Relaxed structures from a DFT study of a C dangling bond (backed by three Si) near the interface of Al2O3 on 4H-SiC(0001)

They can include metastable forms and reference structures, such as a clean host or a free molecule. Learned potentials proposed many of the starting structures, and made any amorphous part.

A reaction's end (Al50C75H4O81Si75, charge +1, net moment 1 μB), relaxed in r2SCAN:
285
Lattice="11.0974 0 0 -0.4268 11.0892 0 0.2194 0.2714 24.2736" pbc="T T T"
C 8.167 0.784 0.118
C 10.314 3.066 0.216
C 7.302 3.735 0.206
C 4.269 4.43 0.171
C 6.471 6.645 0.218
C 0.421 8.194 0.201
C 5.572 9.618 0.175
C 0.044 0.08 0.277
C 5.164 1.508 0.309
C 3.413 7.51 0.272
C 8.663 8.9 0.255
C 2.57 10.472 0.273
C 2.202 2.328 0.366
C 1.275 5.222 0.364
C 9.446 5.965 0.421
Si 6.476 0.252 0.801
Si 8.595 2.507 0.787
Si 5.6 3.259 0.839
Si 4.731 6.177 0.765
Si 6.877 8.386 0.789
Si 0.45 1.83 0.881
Si 7.718 5.435 0.898
Si 1.691 7.003 0.866
Si 3.915 9.198 0.903
Si 0.864 9.877 0.881
Si 8.986 10.666 0.855
Si 3.484 1.062 0.98
Si 2.632 4.044 0.999
Si 10.691 4.723 1.049
Si 9.902 7.682 0.985
C 6.457 0.288 2.721
C 8.588 2.513 2.721
C 5.59 3.261 2.746
C 4.722 6.218 2.703
C 6.894 8.43 2.71
C 3.461 1.05 2.822
C 0.48 1.794 2.775
C 2.605 4.017 2.843
C 7.72 5.462 2.785
C 1.737 6.958 2.772
C 9.869 7.696 2.838
C 3.877 9.197 2.774
C 0.901 9.916 2.769
C 9.012 10.659 2.752
C 10.705 4.731 2.879
Si 1.746 0.549 3.418
Si 9.858 1.294 3.393
Si 6.883 2.019 3.365
Si 3.904 2.78 3.435
Si 8.985 4.224 3.432
Si 6.008 4.986 3.388
Si 3.037 5.75 3.418
Si 8.149 7.193 3.407
Si 5.176 7.938 3.361
Si 2.177 8.681 3.412
Si 10.287 9.429 3.418
Si 7.305 10.152 3.377
Si 4.335 10.902 3.414
Si 0.899 3.502 3.461
Si 0.048 6.466 3.461
C 1.75 0.549 5.305
C 9.86 1.295 5.293
C 6.872 2.024 5.273
C 3.892 2.772 5.315
C 0.902 3.503 5.334
C 8.996 4.239 5.317
C 6.01 4.991 5.286
C 3.035 5.736 5.309
C 0.048 6.465 5.335
C 8.148 7.204 5.298
C 5.167 7.942 5.269
C 2.179 8.681 5.302
C 10.289 9.432 5.304
C 7.301 10.155 5.276
C 4.317 10.901 5.298
Si 6.45 0.3 5.917
Si 3.459 1.043 5.929
Si 0.47 1.778 5.941
Si 8.57 2.517 5.931
Si 5.603 3.265 5.923
Si 2.61 4.007 5.943
Si 10.709 4.736 5.949
Si 7.718 5.481 5.928
Si 4.741 6.225 5.929
Si 1.754 6.959 5.949
Si 9.856 7.705 5.932
Si 6.869 8.436 5.922
Si 3.889 9.174 5.926
Si 0.899 9.913 5.936
Si 9.003 10.66 5.922
C 6.442 0.295 7.8
C 3.46 1.043 7.81
C 0.476 1.775 7.822
C 8.568 2.517 7.817
C 5.607 3.269 7.808
C 2.612 4.001 7.825
C 10.713 4.734 7.829
C 7.73 5.486 7.808
C 4.744 6.223 7.817
C 1.755 6.949 7.83
C 9.86 7.706 7.807
C 6.867 8.435 7.808
C 3.885 9.174 7.818
C 0.905 9.903 7.817
C 9.003 10.659 7.805
Si 8.135 0.79 8.446
Si 5.172 1.54 8.432
Si 10.278 3.002 8.446
Si 4.322 4.496 8.449
Si 8.571 8.934 8.447
Si 10.718 11.133 8.443
Si 2.187 2.276 8.454
Si 7.307 3.778 8.464
Si 1.325 5.224 8.467
Si 9.433 5.988 8.452
Si 6.453 6.71 8.464
Si 3.46 7.45 8.463
Si 0.468 8.178 8.459
Si 5.591 9.663 8.465
Si 2.606 10.413 8.459
C 8.115 0.783 10.339
C 5.173 1.552 10.301
C 10.267 2.987 10.325
C 4.323 4.489 10.342
C 9.451 6.003 10.321
C 6.461 6.704 10.348
C 0.478 8.164 10.35
C 8.568 8.939 10.322
C 10.724 11.118 10.324
C 2.195 2.28 10.361
C 7.317 3.799 10.376
C 1.325 5.206 10.368
C 3.452 7.443 10.359
C 5.581 9.655 10.368
C 2.606 10.423 10.361
Si 0.473 1.762 10.914
Si 8.55 2.503 10.909
Si 5.617 3.267 10.935
Si 8.994 10.657 10.92
Si 6.402 0.294 10.988
Si 3.486 1.064 10.967
Si 2.621 4.003 10.958
Si 10.687 4.728 10.952
Si 7.783 5.541 11.046
Si 4.76 6.218 10.959
Si 1.747 6.919 10.976
Si 9.854 7.722 10.972
Si 6.87 8.423 11.008
Si 3.874 9.164 10.969
Si 0.904 9.882 10.961
H 0.504 1.716 12.388
H 4.728 6.192 12.45
O 10.579 4.677 12.534
O 6.178 0.346 12.616
O 3.628 1.152 12.642
O 8.427 2.446 12.567
O 5.601 3.196 12.604
O 2.767 4.018 12.636
O 1.827 6.872 12.637
O 9.743 7.901 12.622
O 6.905 8.291 12.605
O 3.754 9.256 12.619
O 0.885 9.684 12.604
O 9.069 10.741 12.551
O 8 5.707 12.675
Al 4.248 10.829 13.486
Al 4 2.902 13.576
Al 8.11 7.437 13.569
Al 9.352 4.124 13.67
Al 2.001 8.489 13.687
Al 10.169 9.442 13.702
Al 9.566 1.057 13.76
Al 6.901 2.37 13.762
Al 2.55 5.434 13.936
O 10.325 2.636 14.136
O 10.494 11.136 14.407
O 7.961 1.035 14.61
O 5.138 1.951 14.64
O 7.735 3.779 14.596
O 8.694 8.923 14.621
O 2.712 10.156 14.603
O 3.931 4.403 14.732
O 2.874 7.097 14.732
O 0.464 8.751 14.779
O 2.047 1.716 14.87
Al 1.107 11.09 14.872
O 1.26 4.573 14.961
Al 0.705 2.826 15.056
O 9.756 5.25 15.054
O 5.154 10.462 15.137
O 7.613 6.833 15.243
Al 7.93 5.148 15.733
Al 6.686 11.183 15.781
Al 0.131 5.512 15.98
Al 3.824 9.623 16.069
Al 8.143 8.392 16.224
Al 4.741 1.39 16.253
Al 4.442 4.411 16.417
Al 2.842 7.174 16.491
O 10.958 2.4 16.631
O 0.979 6.899 16.644
Al 0.374 8.626 16.604
O 0.592 10.695 16.612
O 6.233 4.398 16.756
O 4.533 8.013 16.821
O 6.4 1.386 16.897
O 2.312 8.895 16.854
O 7.365 10.02 16.904
O 3.473 11.132 17.029
O 4.055 2.79 17.136
O 9.702 8.467 17.151
O 8.877 5.066 17.32
O 3.255 5.547 17.267
Al 0.233 0.954 17.561
O 0.337 4.713 17.634
Al 6.851 2.957 17.684
Al 10.032 3.577 17.747
O 7.292 7.452 17.72
Al 1.92 10.457 17.856
O 8.528 2.623 18.081
Al 5.628 7.784 18.199
O 1.843 1.117 18.38
Al 1.871 5.184 18.402
Al 8.643 6.48 18.36
O 9.662 11.226 18.547
Al 3.279 2.132 18.576
O 0.576 9.08 18.617
Al 7.115 10.317 18.684
O 5.54 9.484 18.892
Al 9.894 9.08 18.968
O 10.627 2.623 19.233
O 2.379 3.573 19.201
Al 9.149 1.467 19.396
O 6.164 3.46 19.351
O 9.82 7.245 19.422
O 2.688 10.01 19.357
O 4.597 1.195 19.476
O 5.358 6.458 19.507
O 7.364 0.816 19.56
O 8.185 9.308 19.612
O 1.688 6.446 19.677
Al 4.303 10.477 19.667
O 8.133 5.511 19.768
Al 1.777 8.425 19.824
Al 6.473 5.115 19.934
Al 1.014 2.84 20.1
Al 5.93 2.043 20.441
O 3.377 8.132 20.602
Al 9.429 6.287 20.919
O 1.517 1.368 21.04
Al 4.424 6.888 21.039
O 10.204 9.694 20.962
O 9.619 1.16 21.201
O 0.681 4.179 21.185
Al 1.504 5.815 21.415
Al 8.509 9.185 21.403
O 4.505 10.335 21.436
Al 11.158 0.261 21.477
O 1.364 9.091 21.518
O 4.426 2.56 21.603
O 3.419 5.475 21.599
O 11.02 6.839 21.738
O 8.279 7.396 21.715
O 7.204 2.338 21.791
O 6.438 5.144 21.778
O 5.718 7.878 21.853
O 9.247 4.688 22.015
Al 3.023 9.332 22.027
O 7.264 10.359 21.969
Al 2.991 1.445 22.112
Al 8.258 0.942 22.371
Al 7.654 3.956 22.51
Al -0.016 8.525 22.51
Al 5.747 9.598 22.479
Al 3.942 4.068 22.604
Al 6.876 6.783 22.56
Al 10.841 4.196 22.723
O 2.745 10.963 23.035
O 0.381 0.358 23.14
O 3.51 8.052 23.129
O 9.357 9.149 23.122
O 2.601 2.818 23.173
O 1.226 5.253 23.219
H 5.358 1.772 23.489
H 9.718 6.285 23.607

A reaction's end (Al50C75H4O81Si75, charge +1, net moment 1 μB), relaxed in r2SCAN:
285
Lattice="11.0974 0 0 -0.4268 11.0892 0 0.2194 0.2714 24.2736" pbc="T T T"
C 8.156 0.785 0.113
C 2.377 10.654 0.078
C 10.307 3.084 0.213
C 7.306 3.733 0.204
C 4.276 4.423 0.175
C 6.49 6.634 0.217
C 0.429 8.201 0.188
C 5.627 9.591 0.202
H 3.21 9.932 0.191
C 0.003 0.106 0.283
C 2.176 2.381 0.348
C 3.432 7.5 0.274
C 8.688 8.902 0.262
C 5.164 1.5 0.422
C 1.281 5.25 0.368
C 9.454 5.97 0.422
Si 6.486 0.257 0.799
Si 8.594 2.511 0.785
Si 5.609 3.26 0.832
Si 4.76 6.139 0.763
Si 6.947 8.354 0.807
Si 3.442 1.131 0.937
Si 0.432 1.85 0.873
Si 7.734 5.426 0.901
Si 1.688 7.018 0.867
Si 0.799 9.897 0.853
Si 8.971 10.679 0.86
Si 2.62 4.072 0.996
Si 9.917 7.681 0.99
Si 10.698 4.735 1.05
Si 4.221 8.923 1.101
C 6.469 0.284 2.727
C 8.596 2.509 2.719
C 5.6 3.255 2.75
C 4.74 6.212 2.708
C 6.918 8.414 2.727
C 0.921 9.916 2.746
C 3.458 1.036 2.796
C 0.485 1.796 2.768
C 2.614 4.016 2.84
C 7.734 5.455 2.787
C 1.754 6.957 2.769
C 9.888 7.692 2.841
C 3.914 9.179 2.841
C 9.018 10.654 2.755
C 10.716 4.731 2.88
Si 1.744 0.549 3.409
Si 9.865 1.293 3.394
Si 6.894 2.019 3.369
Si 3.908 2.777 3.427
Si 8.997 4.219 3.435
Si 6.025 4.978 3.395
Si 3.046 5.745 3.421
Si 8.175 7.181 3.421
Si 5.227 7.899 3.425
Si 2.174 8.673 3.417
Si 10.3 9.428 3.416
Si 7.322 10.146 3.389
Si 4.349 10.918 3.417
Si 0.906 3.501 3.461
Si 0.062 6.463 3.466
C 1.758 0.545 5.297
C 9.87 1.291 5.292
C 6.883 2.019 5.274
C 3.9 2.764 5.308
C 0.912 3.499 5.333
C 9.008 4.234 5.318
C 6.022 4.984 5.29
C 3.047 5.733 5.31
C 0.062 6.461 5.337
C 8.164 7.197 5.306
C 5.185 7.931 5.302
C 2.188 8.679 5.302
C 10.302 9.429 5.301
C 7.31 10.149 5.284
C 4.325 10.901 5.297
Si 6.461 0.296 5.921
Si 3.466 1.04 5.93
Si 0.479 1.774 5.94
Si 8.582 2.512 5.933
Si 5.613 3.257 5.924
Si 2.62 4 5.942
Si 7.732 5.473 5.935
Si 4.752 6.21 5.944
Si 9.873 7.7 5.937
Si 6.891 8.43 5.939
Si 3.898 9.173 5.932
Si 0.909 9.911 5.937
Si 9.016 10.656 5.924
Si 10.721 4.731 5.952
Si 1.766 6.954 5.953
C 6.449 0.291 7.802
C 3.467 1.04 7.808
C 0.484 1.771 7.82
C 8.576 2.514 7.818
C 5.614 3.264 7.808
C 2.621 3.997 7.823
C 10.721 4.731 7.829
C 7.739 5.481 7.812
C 4.753 6.217 7.824
C 1.765 6.947 7.832
C 9.87 7.703 7.81
C 6.878 8.431 7.819
C 3.894 9.171 7.821
C 0.913 9.901 7.817
C 9.011 10.655 7.806
Si 8.144 0.785 8.446
Si 5.18 1.536 8.432
Si 10.287 2.997 8.445
Si 10.727 11.129 8.443
Si 2.195 2.272 8.452
Si 7.316 3.772 8.463
Si 4.331 4.49 8.45
Si 1.334 5.22 8.465
Si 9.444 5.983 8.453
Si 6.464 6.703 8.469
Si 3.47 7.446 8.466
Si 0.479 8.175 8.46
Si 8.584 8.929 8.451
Si 5.601 9.659 8.469
Si 2.614 10.41 8.459
C 8.121 0.779 10.339
C 5.178 1.549 10.301
C 10.273 2.984 10.325
C 4.33 4.485 10.342
C 9.459 5.999 10.323
C 8.576 8.936 10.325
C 10.729 11.115 10.324
C 2.2 2.278 10.359
C 7.323 3.794 10.376
C 1.331 5.203 10.366
C 6.468 6.7 10.353
C 3.459 7.441 10.361
C 0.485 8.162 10.352
C 5.587 9.653 10.373
C 2.612 10.421 10.361
Si 0.478 1.76 10.913
Si 8.555 2.5 10.906
Si 5.622 3.265 10.931
Si 8.998 10.655 10.918
Si 6.406 0.293 10.988
Si 3.489 1.064 10.965
Si 2.625 4.001 10.953
Si 10.693 4.726 10.951
Si 7.789 5.538 11.044
Si 4.765 6.216 10.959
Si 1.753 6.917 10.973
Si 9.86 7.721 10.972
Si 6.875 8.421 11.007
Si 3.878 9.163 10.969
Si 0.908 9.882 10.96
H 0.51 1.714 12.387
O 10.588 4.671 12.534
H 4.731 6.188 12.45
O 6.18 0.35 12.618
O 3.628 1.153 12.642
O 8.43 2.443 12.566
O 5.606 3.197 12.601
O 2.769 4.017 12.633
O 1.831 6.869 12.636
O 9.747 7.899 12.624
O 6.909 8.287 12.605
O 3.752 9.257 12.621
O 0.887 9.688 12.605
O 9.073 10.74 12.552
O 8.01 5.698 12.677
Al 4.246 10.832 13.482
Al 4.007 2.911 13.566
Al 8.115 7.434 13.566
Al 9.348 4.126 13.661
Al 2.002 8.49 13.682
Al 10.165 9.444 13.697
Al 9.562 1.059 13.758
Al 6.9 2.366 13.757
Al 2.546 5.436 13.927
O 10.32 2.637 14.139
O 10.486 11.135 14.413
O 7.957 1.036 14.614
O 5.131 1.957 14.641
O 7.73 3.776 14.594
O 8.694 8.923 14.62
O 2.707 10.153 14.609
O 3.926 4.408 14.727
O 2.87 7.1 14.731
O 0.463 8.751 14.777
O 2.038 1.707 14.885
Al 1.1 11.082 14.868
O 1.258 4.573 14.96
O 9.75 5.254 15.05
Al 0.702 2.825 15.055
O 5.142 10.471 15.14
O 7.607 6.836 15.242
Al 7.923 5.149 15.722
Al 6.675 11.189 15.782
Al 0.127 5.515 15.969
Al 3.815 9.628 16.071
Al 4.72 1.388 16.247
Al 8.138 8.397 16.219
Al 4.429 4.412 16.413
Al 2.839 7.177 16.487
O 10.951 2.402 16.634
O 0.975 6.9 16.646
Al 0.368 8.629 16.6
O 0.586 10.681 16.611
O 6.216 4.4 16.751
O 4.531 8.018 16.813
O 6.376 1.383 16.898
O 2.311 8.893 16.872
O 7.351 10.022 16.906
O 3.463 11.131 17.043
O 4.04 2.791 17.137
O 9.696 8.475 17.149
O 8.858 5.068 17.314
O 3.247 5.552 17.266
Al 0.22 0.943 17.537
O 0.317 4.72 17.627
Al 6.829 2.956 17.668
Al 10.007 3.582 17.731
O 7.289 7.462 17.719
Al 1.91 10.457 17.868
O 8.504 2.614 18.049
Al 5.624 7.79 18.188
O 1.822 1.118 18.371
Al 1.851 5.199 18.387
Al 8.635 6.483 18.351
O 9.652 11.242 18.544
Al 3.25 2.138 18.57
O 0.568 9.083 18.621
Al 7.099 10.321 18.685
O 5.524 9.485 18.904
Al 9.885 9.083 18.964
O 10.57 2.667 19.242
O 2.35 3.585 19.191
O 6.155 3.458 19.343
Al 9.122 1.479 19.381
O 9.808 7.251 19.416
O 2.667 10.027 19.388
O 4.559 1.204 19.509
O 5.357 6.451 19.485
O 7.335 0.82 19.558
O 8.179 9.324 19.615
O 1.682 6.456 19.674
Al 4.292 10.484 19.685
O 8.127 5.511 19.76
Al 1.771 8.411 19.813
Al 6.47 5.107 19.922
Al 0.962 2.886 20.081
Al 5.914 2.055 20.446
O 3.387 8.14 20.591
Al 9.414 6.287 20.91
O 1.458 1.425 21.019
Al 4.429 6.884 21.001
O 10.2 9.706 20.973
O 9.573 1.161 21.183
O 0.66 4.213 21.183
Al 1.486 5.835 21.419
Al 8.498 9.191 21.404
Al 11.119 0.295 21.472
O 1.357 9.019 21.516
O 4.494 10.333 21.467
O 4.422 2.616 21.596
O 3.412 5.512 21.614
O 10.987 6.835 21.734
O 8.264 7.4 21.7
O 7.182 2.336 21.795
O 6.427 5.134 21.771
O 5.706 7.848 21.853
Al 2.957 1.557 22.029
O 9.226 4.693 22.016
Al 3.001 9.35 21.992
O 7.236 10.34 21.99
Al 8.228 0.935 22.368
Al 7.643 3.946 22.508
Al -0.04 8.521 22.503
Al 5.72 9.555 22.494
Al 3.954 4.102 22.607
Al 6.879 6.766 22.553
Al 10.828 4.228 22.727
O 2.585 11.072 22.9
O 0.287 0.362 23.136
O 9.348 9.125 23.127
O 2.58 2.879 23.152
O 1.215 5.286 23.219
O 3.575 8.187 23.177
H 9.725 6.292 23.608

A reaction's end (Al50C75H4O81Si75, charge +1, net moment 1 μB), relaxed in HSE06:
285
Lattice="11.0974 0 0 -0.4268 11.0892 0 0.2194 0.2714 24.2736" pbc="T T T"
C 8.155 0.794 0.13
C 10.303 3.071 0.213
C 7.297 3.748 0.215
C 4.271 4.435 0.182
C 6.488 6.668 0.229
C 0.434 8.188 0.194
C 8.708 8.896 0.241
C 5.573 9.63 0.19
C 0.038 0.025 0.259
C 5.156 1.517 0.322
C 3.424 7.514 0.28
C 2.575 10.474 0.271
C 2.196 2.319 0.361
C 1.28 5.222 0.363
C 9.451 5.972 0.429
Si 6.457 0.268 0.823
Si 8.583 2.529 0.804
Si 4.73 6.19 0.776
Si 6.852 8.413 0.827
Si 0.434 1.849 0.878
Si 5.593 3.269 0.854
Si 7.722 5.448 0.913
Si 1.701 6.998 0.867
Si 3.905 9.205 0.913
Si 0.879 9.863 0.898
Si 8.948 10.718 0.907
Si 3.474 1.065 0.991
Si 2.623 4.046 1.002
Si 9.933 7.679 1.007
Si 10.698 4.733 1.057
C 6.453 0.295 2.733
C 8.585 2.519 2.727
C 4.726 6.222 2.707
C 6.896 8.439 2.725
C 3.458 1.053 2.83
C 0.472 1.784 2.763
C 5.59 3.267 2.754
C 2.604 4.016 2.845
C 7.721 5.468 2.792
C 1.74 6.96 2.772
C 9.874 7.699 2.85
C 3.878 9.203 2.782
C 0.902 9.915 2.778
C 9.003 10.66 2.767
C 10.706 4.732 2.883
Si 1.746 0.548 3.422
Si 9.852 1.306 3.406
Si 6.877 2.028 3.376
Si 3.901 2.785 3.441
Si 8.984 4.232 3.44
Si 6.007 4.993 3.396
Si 3.036 5.752 3.419
Si 8.151 7.197 3.417
Si 5.169 7.942 3.369
Si 2.178 8.681 3.419
Si 10.291 9.431 3.428
Si 7.291 10.161 3.398
Si 4.328 10.908 3.424
Si 0.9 3.503 3.46
Si 0.055 6.469 3.469
C 1.749 0.551 5.304
C 9.86 1.299 5.295
C 6.873 2.028 5.277
C 3.893 2.775 5.317
C 0.903 3.502 5.33
C 8.998 4.242 5.319
C 6.012 4.995 5.288
C 3.036 5.738 5.307
C 0.05 6.467 5.337
C 8.15 7.208 5.301
C 5.168 7.946 5.272
C 2.179 8.682 5.305
C 10.289 9.436 5.307
C 7.299 10.16 5.285
C 4.317 10.904 5.303
Si 6.449 0.304 5.922
Si 3.46 1.046 5.93
Si 0.472 1.779 5.942
Si 8.57 2.521 5.933
Si 5.604 3.269 5.924
Si 2.612 4.008 5.941
Si 10.712 4.737 5.948
Si 7.72 5.484 5.929
Si 4.743 6.227 5.929
Si 9.859 7.706 5.933
Si 6.869 8.438 5.925
Si 3.89 9.177 5.928
Si 0.902 9.914 5.936
Si 9.004 10.662 5.926
Si 1.757 6.96 5.95
C 6.442 0.3 7.801
C 3.46 1.048 7.808
C 0.477 1.778 7.819
C 8.568 2.521 7.816
C 5.609 3.273 7.807
C 2.612 4.005 7.821
C 10.714 4.737 7.825
C 7.732 5.49 7.805
C 4.745 6.228 7.813
C 1.756 6.952 7.829
C 9.861 7.71 7.805
C 6.867 8.44 7.806
C 3.885 9.178 7.817
C 0.906 9.907 7.815
C 9.003 10.663 7.804
Si 8.136 0.793 8.443
Si 5.173 1.544 8.426
Si 2.19 2.279 8.449
Si 10.28 3.004 8.438
Si 4.325 4.5 8.441
Si 9.436 5.99 8.446
Si 8.573 8.935 8.44
Si 10.72 11.135 8.436
Si 7.31 3.782 8.458
Si 1.327 5.227 8.463
Si 6.456 6.713 8.456
Si 3.462 7.453 8.457
Si 0.471 8.181 8.453
Si 5.592 9.666 8.461
Si 2.607 10.417 8.454
C 8.114 0.787 10.336
C 5.174 1.557 10.295
C 10.268 2.99 10.314
C 4.327 4.493 10.331
C 9.455 6.007 10.314
C 6.462 6.709 10.337
C 3.452 7.448 10.35
C 0.48 8.168 10.343
C 8.569 8.943 10.314
C 10.725 11.121 10.315
C 2.196 2.285 10.356
C 7.323 3.805 10.369
C 1.325 5.209 10.365
C 5.581 9.659 10.363
C 2.607 10.431 10.356
Si 0.471 1.766 10.899
Si 8.553 2.509 10.898
Si 5.623 3.272 10.916
Si 2.625 4.009 10.945
Si 10.684 4.73 10.941
Si 4.761 6.225 10.942
Si 0.904 9.887 10.95
Si 8.995 10.661 10.904
Si 6.399 0.298 10.978
Si 3.487 1.073 10.959
Si 7.783 5.551 11.034
Si 1.749 6.925 10.965
Si 9.854 7.729 10.957
Si 6.87 8.427 10.995
Si 3.872 9.17 10.955
H 0.495 1.719 12.373
H 4.731 6.198 12.432
O 10.569 4.663 12.522
O 9.077 10.742 12.537
O 6.169 0.346 12.606
O 3.635 1.168 12.636
O 8.439 2.448 12.559
O 5.62 3.201 12.587
O 2.786 4.025 12.624
O 1.834 6.879 12.627
O 9.745 7.907 12.608
O 6.906 8.295 12.591
O 3.744 9.262 12.607
O 0.885 9.69 12.593
O 7.993 5.725 12.659
Al 4.037 2.924 13.547
Al 8.11 7.434 13.545
Al 4.238 10.836 13.468
Al 9.563 1.046 13.747
Al 6.909 2.372 13.748
Al 9.367 4.092 13.664
Al 2.015 8.494 13.662
Al 10.16 9.444 13.678
Al 2.554 5.425 13.926
O 10.331 2.613 14.14
O 10.469 11.119 14.414
O 7.957 1.035 14.598
O 5.15 1.976 14.635
O 7.745 3.777 14.583
O 8.696 8.913 14.607
O 2.717 10.142 14.599
O 3.936 4.403 14.722
O 2.873 7.088 14.721
O 0.479 8.787 14.766
O 2.019 1.659 14.898
Al 1.082 11.037 14.87
O 1.271 4.543 14.956
Al 0.709 2.793 15.06
O 9.773 5.213 15.059
O 5.131 10.5 15.147
O 7.64 6.825 15.237
Al 7.965 5.142 15.713
Al 6.682 11.193 15.772
Al 0.149 5.484 15.973
Al 3.807 9.627 16.065
Al 4.741 1.371 16.23
Al 8.151 8.387 16.206
Al 4.439 4.389 16.407
Al 2.837 7.164 16.476
O 10.96 2.391 16.647
O 0.97 6.893 16.614
Al 0.378 8.621 16.581
O 0.581 10.673 16.627
O 6.223 4.38 16.757
O 4.522 8.02 16.822
O 6.397 1.383 16.898
O 2.301 8.884 16.851
O 7.363 10.022 16.889
O 3.46 11.13 17.038
O 4.047 2.769 17.126
O 9.709 8.471 17.138
O 8.873 5.059 17.322
O 3.251 5.535 17.261
Al 0.235 0.941 17.561
O 0.343 4.707 17.636
Al 6.851 2.955 17.679
O 7.291 7.457 17.712
Al 10.036 3.57 17.75
Al 1.913 10.438 17.862
O 8.528 2.621 18.085
Al 5.627 7.789 18.191
O 1.832 1.092 18.411
Al 1.88 5.162 18.405
Al 8.627 6.47 18.354
Al 3.276 2.104 18.561
O 0.575 9.07 18.64
O 9.666 11.23 18.559
Al 7.117 10.326 18.666
Al 9.89 9.055 18.934
O 5.549 9.485 18.896
O 2.375 3.545 19.204
O 10.619 2.63 19.253
O 2.703 9.981 19.348
Al 9.149 1.467 19.396
O 6.17 3.462 19.358
O 9.805 7.243 19.41
O 4.593 1.189 19.494
O 5.359 6.464 19.51
O 7.368 0.816 19.561
O 8.197 9.324 19.596
O 1.699 6.428 19.678
Al 4.307 10.47 19.673
O 8.125 5.525 19.775
Al 1.784 8.415 19.831
Al 6.469 5.118 19.939
Al 1.01 2.828 20.115
Al 5.934 2.048 20.44
O 3.369 8.118 20.629
Al 9.427 6.299 20.915
Al 4.432 6.886 21.048
O 10.193 9.666 21.018
O 1.494 1.364 21.102
O 9.617 1.145 21.207
O 0.685 4.173 21.198
Al 1.514 5.803 21.415
Al 8.485 9.195 21.374
O 4.497 10.33 21.448
Al 11.147 0.244 21.471
O 1.368 9.108 21.514
O 4.434 2.562 21.615
O 3.427 5.472 21.61
O 11.025 6.842 21.724
O 8.295 7.42 21.726
O 7.21 2.344 21.795
O 6.445 5.156 21.785
O 5.73 7.878 21.852
O 9.242 4.71 22.02
Al 3.023 9.328 22.041
O 7.256 10.356 21.977
Al 3.02 1.449 22.121
Al 8.251 0.943 22.376
Al 7.654 3.966 22.519
Al -0.004 8.525 22.498
Al 5.735 9.59 22.495
Al 3.949 4.071 22.622
Al 6.889 6.791 22.569
Al 10.836 4.231 22.729
O 3.545 8.078 23.149
O 2.725 10.969 23.052
O 2.616 2.809 23.19
O 1.223 5.265 23.225
O 9.313 9.133 23.177
O -0.173 11.276 23.168
H 5.358 1.782 23.502
H 9.723 6.299 23.615
